{"formula": "bare NiSi(010), in the setting Pnma, whose b is the shortest axis", "case": "etch step HBr(g) → Br (on 2 Ni and 1 Si) + H (on 1 Si) (HBr breaking its H-Br bond), 1.13 nm² cell", "xc": "r²SCAN+rVV10", "remark": "not checked against measurements; no saddle was found; the barrier from the intact adsorbed state is unknown; the surface is metastable, as it has a lower form", "activation barrier (from the start of the path) [eV]": 0.00}
{"formula": "amorphous phase of Ta₂O₅", "case": "reaction Ta-O + NH3 → Ta-NH2 + H-O of one molecule with one Ta-O bond, for one representative 2.07 Å Ta–O bond, attacked Ta coordinated by 6 O, leaving O by 3 Ta, at 106° and 106° to the breaking bond", "xc": "rev-vdW-DF2 on r²SCAN+rVV10 geometries", "remark": "barely checked against measurements; a learned potential made the glass; other bonds change too; probably about 0.2 eV too low, to judge by coupled cluster on molecules; the search is unsure in glasses with a metal; includes the molecule's move from another atom, where it may react more easily; the attacked bond doesn't fully break; a higher saddle may lie on the way", "activation barrier (from the molecule's lowest state beside the bond) [eV]": 1.34}
{"formula": "amorphous SiO2 with 4.1 OH per nm²", "case": "reaction O-H* + (O)2MoCl3* → (O)3MoCl2* + HCl (later ligand exchange; following O-H* + MoCl5 → O-MoCl4* + HCl and then O-H* + O-MoCl4* → (O)2MoCl3* + HCl; the grafted Mo is bonded to two O of the surface), 1.45 nm² cell", "xc": "HSE06-D3(BJ)//r²SCAN+rVV10 with a ωB97M-V cluster correction", "remark": "r2SCAN+rVV10 missed its lab check on barriers; one patch of a glass that a learned potential made", "activation barrier [eV]": 1.03, "reverse barrier (from the adsorbed products) [eV]": 0.12, "overall barrier (largest rise from any state to a later one, desorption included) [eV]": 1.03}
{"formula": "otherwise clean Si(001)-2×1 with one P atom replacing the atom at the nearest equivalent top site not bonded to the site", "case": "reaction PH2* → PH* + H* (decomposition of an adsorbed fragment; the group's H moves to a surface Si atom that is two bonds from its site, and its P atom bonds to a surface Si atom that is bonded to its site) at the two atoms of one dimer (Si-PH2 and Si-H), 2.36 nm² simulation cell", "xc": "r²SCAN+rVV10", "remark": "this method missed its lab check on barriers; a bare dimer is flat rather than buckled in some state; a structure isn't fully relaxed; its electronic state is in doubt", "activation barrier [eV]": 0.84, "reverse barrier [eV]": 1.06}
{"formula": "hydrogen-passivated (2×1) reconstruction of the silicon (001) surface, outside the reaction site", "case": "reaction SiH3* + H* → SiH2* + H2(g) (elimination from an adsorbed fragment; the group's H leaves with the other site's H) at the two atoms of one dimer (Ge-SiH3 and Ge-H), 2.36 nm² simulation cell", "xc": "RPBE//r²SCAN+rVV10", "remark": "not checked against measurements; a spin crossing wasn't calculated", "activation barrier [eV]": 2.25, "overall barrier (largest rise from any state to a later one, desorption included) [eV]": 2.25}
{"formula": "H-terminated Si(001)-(2×1) with rebonded SB steps", "case": "reaction SnH4(g) + H* → SnH3* + H2(g) (exchange with a surface group; the two bonds swap partners) at a surface Si atom that is rebonded to a step, 4.73 nm² simulation cell", "xc": "rev-vdW-DF2//r²SCAN+rVV10", "remark": "not checked against measurements; a lower path may exist", "activation barrier (from the adsorbed state) [eV]": 2.05, "transition-state energy (relative to the separated reactants) [eV]": 1.81, "reverse barrier (from the adsorbed products) [eV]": 2.33, "overall barrier (largest rise from any state to a later one, desorption included) [eV]": 2.05}
{"formula": "W(110) with a terrace Cl coverage of 0.9 nm⁻²", "case": "etch step *WCl + *Cl → WCl2(g) (the W is an adatom, and takes Cl from the terrace), in-plane supercell area: 1.13 nm2", "xc": "rev-vdW-DF2//r²SCAN+rVV10", "remark": "not checked against measurements; a higher saddle may lie on the way", "activation barrier [eV]": 0.67, "reverse barrier (from the adsorbed products) [eV]": 0.76}
{"formula": "bare Cu(111)", "case": "reaction MoO2Cl2 → MoO2Cl* + Cl*, 0.88 nm² cell", "xc": "rev-vdW-DF2//r²SCAN+rVV10", "remark": "r2SCAN+rVV10 missed its lab check on barriers", "activation barrier (from the adsorbed state) [eV]": 0.12, "transition-state energy (relative to the separated reactants) [eV]": -0.75}
{"formula": "AlN(112̄0) surface without adsorbates", "case": "reaction Zn (adatom) + Al (top layer) → Zn (top layer) + Al (adatom) (an adatom's exchange into the top layer), 1.07 nm² simulation cell", "xc": "HSE06-D3(BJ)//r²SCAN+rVV10", "remark": "not checked against measurements", "activation barrier [eV]": 2.79, "reverse barrier (from an intermediate) [eV]": 0.38}
{"formula": "Cu₂O(100) model of the Cu native oxide, with 5.6 bridging OH sites per nm²", "case": "reaction WCl5 → WCl4* + Cl* (with one of the surface's O pulled off it and onto the W, so that the unit has no bond to the surface), 1.43 nm² periodic slab model", "xc": "r²SCAN+rVV10", "remark": "this method missed its lab check on barriers; a lower path may exist; a lower, reacted state exists; an electron probably moves on adsorption; includes a rearrangement of the surface", "activation barrier (from the adsorbed state) [eV]": 0.44}
{"formula": "H/4H-SiC(0001) (one H on every first-layer Si)", "case": "reaction Si-H* + RuCp2 → Si-Ru(C5H5)* + CpH (RuCp2 = bis(cyclopentadienyl)ruthenium), 0.98 nm² periodic slab model", "xc": "optB88-vdW//r²SCAN+rVV10", "remark": "r2SCAN+rVV10 missed its lab check on barriers; a higher saddle may lie on the way; on the hexagonally stacked one of this polytype's two terraces", "activation barrier (from the adsorbed state) [eV]": 2.97, "transition-state energy (relative to the separated reactants) [eV]": 2.45}
{"formula": "hydroxylated monoclinic ZrO2(-111), with 4.5 bridging OH per nm²", "case": "reaction C2H3O2* + H2O → AcOH + OH* at a full inhibitor layer of acetic acid (bound by AcOH + OH* → C2H3O2* + H2O; 4.5 per nm²), 1.33 nm² cell", "xc": "ωB97M-V//r²SCAN+rVV10", "remark": "r2SCAN+rVV10 missed its lab check on layers' densities and losses; a higher saddle may lie on the way; the saddle may be that of another motion", "activation barrier (from the adsorbed state) [eV]": 1.44, "transition-state energy (relative to the separated reactants) [eV]": 0.20}
{"formula": "native oxide of tungsten, modeled as amorphous WO₃ with 4.1 OH per nm²", "case": "reaction O-H* + Ru(dmbd)(CO)3 → O-Ru(CO)3(dmbd·H)* (Ru(dmbd)(CO)3 = tricarbonyl(2,3-dimethylbutadiene)ruthenium), 1.46 nm² periodic slab model", "xc": "optB88-vdW//r²SCAN+rVV10", "remark": "r2SCAN+rVV10 missed its lab check on barriers; a lower path may exist; one patch of a glass that a learned potential made", "activation barrier (from the adsorbed state) [eV]": 0.85, "transition-state energy (relative to the separated reactants) [eV]": -0.15}
{"formula": "chlorinated rutile TiO2(110), with 2.6 terminal Cl and 2.6 bridging Cl per nm²", "case": "etch step *TiCl2 + *O + HF(g) + HF(g) → *TiCl2-F + *O-H + HF(g) (HF splitting its H-F bond over TiCl2 and O, with a second HF as the proton's relay), at a site where one Ti atom starts bonded to O at 1.83, O at 1.84, O at 1.96, O at 2.01, Cl at 2.47, Cl at 2.50 Å, 1.15 nm² cell", "xc": "HSE06-D3(BJ)//r²SCAN+rVV10", "remark": "not checked against measurements; a barrierless path may exist; a higher saddle may lie on the way; includes the strain of a crowded layer; sensitive to the slab's thickness; the barrier may be largely the molecule's release from another site; the saddle covers only a later part of the step", "activation barrier (from the adsorbed state) [eV]": 1.75, "transition-state energy (relative to the separated reactants) [eV]": 0.05}
{"formula": "amorphous Al2O3 with 7.2 OH per nm²", "case": "reaction O-H* + WF6 → O-WF5* + HF, 1.11 nm² cell", "xc": "HSE06-D3(BJ)//r²SCAN+rVV10", "remark": "r2SCAN+rVV10 missed its lab check on barriers; a higher saddle may lie on the way; includes a surface proton's move; one patch of a glass that a learned potential made; other bonds change too; the slab has a lower form", "activation barrier (from the adsorbed state) [eV]": 1.16}
{"formula": "Ru(0001) (clean surface)", "case": "reaction APTES → Si(OEt)2(C3H8N)* + OEt* (APTES = (3-aminopropyl)triethoxysilane), 1.01 nm² periodic slab model", "xc": "r²SCAN+rVV10", "remark": "this method missed its lab check on barriers; crowded by its periodic images", "activation barrier (from the adsorbed state) [eV]": 0.09, "transition-state energy (relative to the separated reactants) [eV]": -2.54}
{"formula": "a-Si:H (10% H, H₁₂Si₁₀₈ cell)", "case": "reaction Si-Si + NH3 → Si-NH2 + H-Si of one molecule with one Si-Si bond, attack on Si with 4 Si neighbours at one 2.49 Å bond chosen for a low-lying transition state, the departing Si having 4 Si neighbours at 82°, 111° and 132° to the bond", "xc": "r²SCAN+rVV10", "remark": "barely checked against measurements; a learned potential made the glass; probably about 0.2 eV too low, to judge by coupled cluster on molecules; the highest of 2 saddles", "activation barrier (from the molecule's lowest state beside the bond) [eV]": 0.52}
{"formula": "Al(111) with a terrace F coverage of 8.2 nm⁻²", "case": "etch step *AlF2 + *F → AlF3(g) (the Al is an adatom, and takes F from the terrace), in-plane supercell area: 1.10 nm2", "xc": "r²SCAN+rVV10", "remark": "not checked against measurements; another form of the site takes a further ligand with no barrier; other bonds change too; the saddle may be that of another motion", "activation barrier (from the start of the path) [eV]": 0.20, "overall barrier (largest rise from any state to a later one, desorption included) [eV]": 2.13}
{"formula": "Pt(111) (clean surface)", "case": "reaction MoO2Br2 → MoO2Br* + Br*, 1.07 nm² periodic slab model", "xc": "r²SCAN+rVV10", "remark": "this method missed its lab check on barriers; its electronic state is in doubt; the adsorbed molecule has a nearly broken bond", "activation barrier (from the adsorbed state) [eV]": 0.92}
{"formula": "β-Si3N4(0001) with 6.0 Si-H and 6.0 NH per nm²", "case": "reaction BuSH → SBu* + H* (by S-H scission, opening one of the surface's Si-N bonds; BuSH = butanethiol), 1.50 nm² cell", "xc": "r²SCAN+rVV10", "remark": "this method missed its lab check on barriers; a lower path may exist", "activation barrier (from the adsorbed state) [eV]": 1.91, "transition-state energy (relative to the separated reactants) [eV]": 1.35}
{"formula": "disordered RuO₂ layer on Ru(0001), with 3.8 OH per nm² (a model of ruthenium's native oxide)", "case": "reaction BuSH → SBu* + H* (by S-H scission; BuSH = butanethiol), 1.57 nm² periodic slab model", "xc": "optB88-vdW//r²SCAN+rVV10", "remark": "r2SCAN+rVV10 missed its lab check on barriers; its electronic state is in doubt; one patch of a glass that a learned potential made", "activation barrier (from the adsorbed state) [eV]": 0.36, "transition-state energy (relative to the separated reactants) [eV]": -1.30}
{"formula": "Cl-terminated m-HfO₂(1̄11) (9.2 Cl nm⁻²)", "case": "ligand transfer Cl* + Sn(acac)2 → acac* + SnCl(acac), which hands acac to a top Hf atom (originally bonded to 4 O and 3 Cl), in-plane supercell area: 1.31 nm2", "xc": "r²SCAN+rVV10", "remark": "this method missed its lab check on barriers; a lower path may exist; includes the strain of a crowded layer; the saddle may be that of another motion", "activation barrier (from the adsorbed state) [eV]": 1.13, "transition-state energy (relative to the separated reactants) [eV]": 0.43, "overall barrier (largest rise from any state to a later one, desorption included) [eV]": 1.13}
{"formula": "(110) surface of ZnF₂", "case": "ligand transfer F* + BCl3 → Cl* + BFCl2, which hands Cl to a top Zn atom (originally bonded to 5 F), in-plane supercell area: 1.65 nm2", "xc": "RPBE//r²SCAN+rVV10", "remark": "r2SCAN+rVV10 missed its lab check on barriers; no saddle was found", "activation barrier (from the adsorbed state) [eV]": -0.62, "overall barrier (largest rise from any state to a later one, desorption included) [eV]": 0.00}
{"formula": "Si₀.₂₅Ge₀.₇₅(001)-2×1 with co-adsorbed H on surrounding sites", "case": "reaction Si2H6(g) → SiH3* + SiH3* (dissociative adsorption) at the two atoms of one dimer (bare Si and bare Si), 2.51 nm² simulation cell", "xc": "RPBE//r²SCAN+rVV10", "remark": "r2SCAN+rVV10 missed its lab check on barriers; one random arrangement of the alloy", "activation barrier (from the adsorbed state) [eV]": 0.56, "transition-state energy (relative to the separated reactants) [eV]": 0.71, "reverse barrier [eV]": 2.55, "overall barrier (largest rise from any state to a later one) [eV]": 0.71}